DFT results

| Crystal | Space group | Case | Functional | Remark | Result |
|---|---|---|---|---|---|
| monoclinic Cu₂HgSnSe₃Te | #8 | -1.5% biaxial strain in the (010) plane | DFT (LDA) | - | volume 25.0 Å³ per atom |
| monoclinic scandium orthotantalate | #15 | -3.6% biaxial strain in the (001) plane | DFT (r2SCAN) | - | volume 10.6 Å³ per atom |
| trigonal MgCd₂S₃ | #164 | +1.5% biaxial strain in the (0001) plane | DFT (r2SCAN) | without LO-TO splitting | ω_max(Γ) 313 cm^-1 |
| Bi2O2Se | I4/mmm | -3% biaxial strain in the (110) plane | hybrid DFT (HSE06) | - | calculated direct gap Eg,dir 2.131 eV; E_strain 20.90 meV per atom; avg. in-plane stress (+ = tension) -6.250 GPa |